DFT results

hydroxylated monoclinic HfO2(001), with 7.6 bridging OH per nm², band of the O-H stretch of hydrogen-bonded OH bonded to two Hf (the highest in wavenumber of 3 such; one mode per cell) at the reacting site before the step O-H* + (O)2HfCl2* → (O)3HfCl* + HCl (earlier: HfCl4 binds at O-H and loses Cl as HCl, then the grafted group loses Cl as HCl to another O-H; one surface proton had also moved), 1.1 nm² cell; GGA-PBEsol; mean bond length ⟨r⟩ of the stretching bonds 1.009 angstrom
(101)-oriented alpha-cristobalite SiO<sub>2</sub> with 4.9 Q3 Si-OH surface sites per nm², band of the Si-O stretch of OH bonded to Si (mixed with the motion of the slab's own bonds; bend of OH bonded to Si; 5 modes per cell) at the reacting site before the step O-Hf(C5H5)(OH)2* + H2O → O-Hf(OH)3* + CpH (earlier: HfCp(NMe2)3 binds at O-H and loses NMe2 as HNMe2, then H2O replaces the grafted group's NMe2 with OH, releasing HNMe2 (twice)), supercell cross-section 1.6 nm²; r²SCAN+rVV10; mean bond length ⟨r⟩ of the stretching bonds 1.624 angstrom; axial component of the bond's Cartesian interatomic force constant 26.9 eV/Å²; share of the assigned vibration in the band 62 %
amorphous Al<sub>2</sub>O<sub>3</sub> with a surface OH density of 7.2 nm⁻², band of the O-H stretch of OH bonded to Al (the higher in wavenumber of 2 such; one mode per cell) at the reacting site before the step O-H* + HfCl4 → O-HfCl3* + HCl, supercell cross-section 1.1 nm²; GGA-PBEsol (remark: one small patch, and a learned potential made the glass; other bonds also changed, which the equation doesn't show); mean bond length ⟨r⟩ of the stretching bonds 0.966 angstrom
bare (111)-oriented Ir, band of the symmetric C-H stretch of CH3 bonded to Al and Ir (one mode per cell) at the reacting site before the step Cl* + AlMe2* → AlMe2Cl (earlier: AlMe2Cl monomer dissociates at its bond to Cl), supercell cross-section 1.0 nm²; GGA-PBEsol; mean bond length ⟨r⟩ of the stretching bonds 1.111 angstrom
Ru(0001), with a quarter layer of O in hcp hollows (2×2), band of the antisymmetric C-H stretch of CH3 bonded to N (the lower in wavenumber of 2 such; 2 modes per cell) at the reacting site after the step SiMe3(NMe2) → SiMe3* + NMe2*, 1.0 nm² cell; rev-vdW-DF2 (remark: the product may have lower forms); mean bond length ⟨r⟩ of the stretching bonds 1.106 angstrom
bare (111)-oriented Al, band of the antisymmetric Si-C stretch of CH3 bonded to Si (mixed with the rock of CH3 bonded to Si; 2 modes per cell) at the reacting site before the step SiMe3* → SiMe2* + Me* (earlier: SiMe3(NMe2) dissociates at its bond to NMe2), supercell cross-section 1.1 nm²; rev-vdW-DF2; mean bond length ⟨r⟩ of the stretching bonds 1.899 angstrom
zinc-blende ZnS(110) with 1 ML of H<sub>2</sub>S (one per surface Zn), one-third dissociated into SH and H, band of the S-H stretch of weakly hydrogen-bonded SH bonded to Si and Zn (one mode per cell) at the reacting site after the step S-H* + SiMe3(NMe2) → S-SiMe3* + HNMe2, supercell cross-section 1.2 nm²; r²SCAN+rVV10 (remark: the product may have lower forms); mean bond length ⟨r⟩ of the stretching bonds 1.349 angstrom; axial component of the bond's Cartesian interatomic force constant 24.0 eV/Å²; hydrogen-to-sulfur distance in the hydrogen bond 2.90 angstrom
β-Si3N4(0001) with 6.0 NH2 and 6.0 NH per nm², band of the N-H stretch of NH bonded to Hf and N (one mode per cell) at the reacting site after the step N-HfCl3* + N2H4 → N-HfCl2(NHNH2)* + HCl (earlier: HfCl4 binds at N-H and loses Cl as HCl), 1.5 nm² cell; rev-vdW-DF2 (remark: the product may have lower forms); mean bond length ⟨r⟩ of the stretching bonds 1.025 angstrom
amorphous InGaZnO<sub>4</sub> with a surface OH density of 6.9 nm⁻², band of the Ga-O stretch of O bonded to Ga and Si (one mode per cell) at the reacting site before the step O-SiH2(NEt2)* + H2O → O-SiH2(OH)* + HNEt2 (earlier: SiH2(NEt2)2 binds at O-H and loses NEt2 as HNEt2), supercell cross-section 1.2 nm²; rev-vdW-DF2 (remark: one small patch, and a learned potential made the glass); mean bond length ⟨r⟩ of the stretching bonds 1.817 angstrom
H-terminated Si(100)-(2×1) (one H per dimer atom), band of the C-H stretch of CH2 bonded to C and N (the highest in wavenumber of 4 such; one mode per cell) at the reacting site after the step Si-H* + Hf(NEt2)4 → Si-Hf(NEt2)3* + HNEt2, supercell cross-section 1.2 nm²; GGA-PBEsol (remark: the product may have lower forms); mean bond length ⟨r⟩ of the stretching bonds 1.105 angstrom
bare (111)-oriented Rh, band of the symmetric C-H stretch of CH3 bonded to Al (one mode per cell) at the reacting site before the step Cl* + AlMe2* → AlMe2Cl (earlier: AlMe2Cl monomer dissociates at its bond to Cl), supercell cross-section 1.0 nm²; rev-vdW-DF2; mean bond length ⟨r⟩ of the stretching bonds 1.102 angstrom
Si<sub>0.5</sub>Ge<sub>0.5</sub>(100) in which the dimer Si carries OH and the dimer Ge carries H, alternating sides along the row, band of the Ge-H stretch of GeH bonded to three Si (one mode per cell) at the reacting site after the step O-H* + MoO2Cl2 → O-MoO2Cl* + HCl, supercell cross-section 1.2 nm²; rev-vdW-DF2 (remark: one random arrangement of the alloy; the product may have lower forms); mean bond length ⟨r⟩ of the stretching bonds 1.549 angstrom
bare Mo(110), band of the antisymmetric C-H stretch of CH3 bonded to N (2 modes per cell) at the reacting site before the step NMe2* + H* → HNMe2 (earlier: HNMe2 dissociates at a bond to H), 1.1 nm² cell; GGA-PBEsol; mean bond length ⟨r⟩ of the stretching bonds 1.109 angstrom
bare (110)-oriented W, band of the antisymmetric W-O stretch of O bonded to Mo and three W (one mode per cell) at the reacting site after the step MoO2Cl* → MoO2* + Cl* (earlier: MoO2Cl2 dissociates at its bond to Cl), supercell cross-section 1.1 nm²; r²SCAN+rVV10 (remark: other bonds also changed, which the equation doesn't show; the product may have lower forms); mean bond length ⟨r⟩ of the stretching bonds 2.162 angstrom; axial component of the bond's Cartesian interatomic force constant 5.3 eV/Å²
fluorinated rutile GeO2(110), with 5.6 terminal F and 5.6 bridging F per nm², band of the symmetric Ge-F stretch of F bonded to two Ge (6 modes per cell), supercell cross-section 1.1 nm²; r²SCAN+rVV10; mean bond length ⟨r⟩ of the stretching bonds 1.918 angstrom; axial component of the bond's Cartesian interatomic force constant 5.6 eV/Å²